Compound	Symmetry	Case	Method	Remark	Total magnetization for charge state q = -4 [μ_B]
hafnium oxide	Pca2_1	Va_Hf-Va_O complex	hybrid DFT (HSE06)	v_Hf–v_O(-4) may not be converged	0